Task: estimate the rev-vdW-DF2 result for an ordered monolayer of the carboxylic acid C11H5F17O2 (R-COOH → RCOO* + ½ H2, R = 1H,1H,2H,2H-perfluorodecyl) on (111) face of bare copper (coverage 3.04 molecules nm⁻², 1 per surface cell) (remark: this kind of calculation missed its lab check; such tilts were far too large).
Answer: tilt of the tails from the surface normal 41 degrees